DFT results

Calculations on an O atom (bonded to H and C; donating an H bond to F) of intact adsorbed acetic acid on amorphous HfO2 with 6.7 F per nm² (coverage 0.84 per nm²) with PBEsol ΔSCF on r2SCAN+rVV10 geometries (remark: its lab check passed, but had no case like this; one small patch, and a learned potential made the glass; the surface is metastable, as it has a lower form; at best metastable, as a reacted form is lower; a bond of the surface opens) yield an O 1s core-level binding energy (CLBE, from the surface's pre-adsorption vacuum level, aligned to one measured peak) of 540.05 eV and a ΔBE(O 1s) vs. the substrate peak of 4.27 eV.